Computed values

crystal  functional  result
O₁ on bare anatase TiO2(101)  r2SCAN+rVV10  distance to the nearest O atom (at its lowest site) 1.44 Å; height above the clean surface's outermost atom (at its lowest site) 0.09 Å; Bader charge (at its lowest site) -0.54 e; magnitude of its Hirshfeld spin moment (at its lowest site) 0.00 μB
a single Pd adatom on bare wurtzite ZnO(10-10)  r2SCAN+rVV10  distance to the nearest O atom (at the easiest hop's saddle) 2.45 Å; height above the clean surface's outermost atom (at the easiest hop's saddle) 1.34 Å; Bader charge (at the easiest hop's saddle) 0.08 e; magnitude of its Hirshfeld spin moment (at the easiest hop's saddle) 0.00 μB
one Os atom adsorbed on the bare (0001) surface of α-Al2O3  r2SCAN+rVV10  distance to the nearest O atom (at the easiest hop's saddle) 2.33 Å; height above the clean surface's outermost atom (at the easiest hop's saddle) 1.78 Å; Bader charge (at the easiest hop's saddle) -0.03 e; magnitude of its Hirshfeld spin moment (at the easiest hop's saddle) 3.75 μB